| crystal | space group | system | method | remark | log10 of the bromine solubility (atoms per host atom) at 100 °C | log10 of the bromine solubility (atoms per host atom) at 400 °C | log10 of the bromine solubility (atoms per host atom) at 800 °C |
|---|---|---|---|---|---|---|---|
| IrAl | Pm-3m | interstitial Br, under 1 bar each of HBr and H2, if no compound forms | r2SCAN | not checked against measurements; the real crystal is probably full of vacancies, unlike this ideal one; the small cell strains the interstitial, raising its energy | -162.5 | -92.1 | -59.4 |
| TaC | Fm-3m | interstitial Br, Br takes a site of C and pushes that atom out, under 1 bar of Br2, if no compound forms | PBEsol on rescaled r2SCAN geometries | not checked against measurements; the small cell strains the interstitial, raising its energy | -144.6 | -82.1 | -53.1 |
| AuAl$_2$ | Fm-3m | interstitial Br atom, in equilibrium with Br$_2$ at 1 bar, compound phases excluded | RPBE on rescaled r2SCAN geometries | not checked against measurements; the lowest interstitial has a host atom off its site, which may take a high barrier to reach; in the undisturbed crystal it would dissolve less, bind to vacancies much more strongly and perhaps move faster | -47.0 | -27.8 | -18.8 |